Calculated properties

| crystal | symmetry | case | method | result |
|---|---|---|---|---|
| MoO3·H2O | P2_1/c | window: 120 400 | r2SCAN+rVV10 | highest Γ-point phonon frequency without LO–TO splitting 3549 1/cm |
| Na1 Te4 Tl3 | I422 | - | r2SCAN+rVV10 | highest Γ-point phonon frequency without LO–TO splitting 154 1/cm; wavenumber of the softest optical phonon 28 1/cm; vibrational frequency of sodium moving in phase with its own copies 75 1/cm |
| YOCl | R-3m | - | r2SCAN+rVV10 | highest Γ-point phonon frequency without LO–TO splitting 511 1/cm; Raman shift of the strongest line from 120 to 400 cm⁻¹ 171 1/cm; Raman scattering efficiency of the strongest peak in the 120–400 cm⁻¹ range 143.3 10⁻⁹ per cm and steradian; total Raman scattering efficiency in the 120–400 cm⁻¹ range (excluding LO modes) 197.6 10⁻⁹ per cm and steradian; area of the most intense Raman band in the 120–400 cm⁻¹ range as a percentage of the full-spectrum area 44 % |
| H1 Rh1 Ta3 | P4_2/mmc | - | r2SCAN+rVV10 | highest Γ-point phonon frequency without LO–TO splitting 1806 1/cm; wavenumber of the softest optical phonon 73 1/cm; vibrational frequency of hydrogen moving in phase with its own copies 1473 1/cm |